DFT results

crystal	symmetry	method	remark	result
Na2CuZnF6	P21/c	r2SCAN+U	-	computed minimum direct band gap 2.31 eV
Cu3Ag3Zn2	Amm2	r²SCAN	-	interband ε_2 at 0.5 eV 35; interband ε_2 at 0.75 eV 17; interband ε_2 at 1 eV 30; interband ε_2 at 1.25 eV 28; interband ε_2 at 1.5 eV 11; interband ε_2 at 2 eV 4.7
Y12SnSi4S28	P1	r²SCAN	-	mean atoms-in-molecules (AIM) charge on Y 2.06 e; mean atoms-in-molecules (AIM) charge on Sn 1.66 e; mean atoms-in-molecules (AIM) charge on Si 2.71 e; mean atoms-in-molecules (AIM) charge on S -1.33 e
CaPd3Ga2	P6/mmm	r²SCAN	-	free-carrier plasma energy without interband screening 5.17 eV; lowest principal unscreened plasma frequency 2.57 eV; lowest plasmon energy 12.33 eV; localised surface plasmon Q factor (−ε_1/ε_2) for 633 nm light 0.76; opaque-surface solar absorptance α_sol 35 %; visible light transmittance of a 10 nm film 37 %
Gd10Si8O3	P6/mmm	r²SCAN	-	E_f -1.45 eV atom⁻¹
YPd15In4	P4/mmm	r²SCAN	-	E_f -0.55 eV atom⁻¹
MgPtBi	F-43m	r²SCAN	-	shear modulus G 32.9 GPa; Young's modulus E 88.3 GPa; Poisson coefficient 0.34; D_calc 10.5 g/cm3; bulk modulus 92.1 GPa; universal anisotropy 0.00
YPt4Zn8	I4/mmm	r²SCAN	-	plasma frequency 5.35 eV; root-mean-square Fermi velocity 6.88 ×10⁵ m/s; ρλ 12.4 ×10⁻¹⁶ Ω m²; minimum plasma frequency 4.37 eV; ħω_p (max) 5.77 eV; ρ_0λ along the best axis 11.0 ×10⁻¹⁶ Ω m²
Zr2Cu2Sn	P4/mbm	r²SCAN	-	bulk resistivity times mean free path along the axis where the product is largest 39.7 ×10⁻¹⁶ Ω m²
La2CdIn5	I4/mmm	r²SCAN	-	interband ε_2 at 0.5 eV 31; interband ε_2 at 0.75 eV 34; interband ε_2 at 1 eV 60; interband ε_2 at 1.25 eV 59; interband ε_2 at 1.5 eV 38; interband ε_2 at 2 eV 19
La2Rh3Si	R-3m	r²SCAN	-	La 5d PDOS at E_F (states/eV/La atom) 0.38; La 4f PDOS at E_F (states/eV/La atom) 0.074; Rh 4d PDOS at E_F (states/eV/Rh atom) 0.32; Si 3p PDOS at E_F (states/eV/Si atom) 0.36
Hf2NbFe	P4/mmm	r²SCAN	-	reflectance at 450 nm 48 %; reflectance at 550 nm 55 %; reflectance at 633 nm 60 %; reflectance at 650 nm 61 %
TiTa3Nb6	P21/m	r²SCAN	-	N(E_F) including spin-orbit coupling 1.37 per eV per atom; E_coh (SOC) 6.51 eV atom⁻¹
Ca3Rh2Au	P4/mmm	r²SCAN	-	average volume per atom 20.8 A^3/atom
CrNiRuRh	Pmmm	r²SCAN	-	elastic stiffness C44 157 GPa; elastic stiffness C55 155 GPa; elastic stiffness C66 145 GPa
Na2Ba4Mo2O11	Amm2	r2SCAN shifted to the HSE06 gap	-	direct absorption onset at α = 1 μm⁻¹ 4.17 eV; computed absorption onset relative to the band gap 0.15 eV; direct absorption onset at α = 10 μm⁻¹ 4.41 eV; direct absorption coefficient at 589 nm 0.00 per μm; ideal PCE at 0.5 μm absorber thickness (direct transitions only) 0.0 %
La4Ti3O12	R-3	r²SCAN	-	electron density-of-states effective mass 7.9 mₑ; N_C (300 K) 5.5e+20 cm⁻³; ΔE to next CB 0.00 eV; effective mass of holes 2.6 mₑ; hole density-of-states effective mass 4.5 mₑ; N_V (300 K) 2.4e+20 cm⁻³
Co2PdP	Cmcm	r²SCAN	metallic, and in good metals electrons carry most of the heat	ratio of bulk to shear moduli (K/G) 2.59; P-wave velocity V_P 5.75 km s⁻¹; transverse acoustic velocity 2.90 km s⁻¹; Debye velocity 3.25 km s⁻¹; Debye temperature T_D 425 K; κ_min 1.2 W/mK
Tl5PS4Br2	Amm2	r2SCAN+rVV10 shifted to the HSE06 gap	-	computed absorption onset relative to the band gap 0.50 eV; direct absorption onset at α = 10 μm⁻¹ 3.11 eV; direct absorption coefficient at 589 nm 0.12 per μm; ideal PCE at 0.5 μm absorber thickness (direct transitions only) 12.7 %
CaH4As2O8	P-1	r2SCAN shifted to the HSE06 gap	-	direct absorption onset at α = 1 μm⁻¹ 6.25 eV; computed absorption onset relative to the band gap 0.16 eV; direct absorption onset at α = 10 μm⁻¹ 7.03 eV; direct absorption coefficient at 589 nm 0.00 per μm; ideal PCE at 0.5 μm absorber thickness (direct transitions only) 0.0 %
Mo2Ni6Rh	C2/m	r²SCAN	-	elastic stiffness C44 138 GPa; elastic stiffness C55 91.0 GPa; elastic stiffness C66 142 GPa; elastic stiffness C15 38.2 GPa; elastic stiffness C25 5.8 GPa; elastic stiffness C35 -42.1 GPa
PbFCl-type EuOCl	-	r²SCAN	-	ratio of bulk to shear moduli (K/G) 1.99; P-wave velocity V_P 4.39 km s⁻¹; transverse acoustic velocity 2.40 km s⁻¹; Debye velocity 2.68 km s⁻¹; Debye temperature T_D 306 K; κ_min 0.75 W/mK
Pt3CuB	R-3m	r²SCAN	-	average volume per atom 13.8 A^3/atom
Sc2ZnS	Cmcm	r²SCAN	-	shear modulus G 51.1 GPa; Young's modulus E 129 GPa; Poisson coefficient 0.27; D_calc 4.21 g/cm3; bulk modulus 91.4 GPa; universal anisotropy 1.5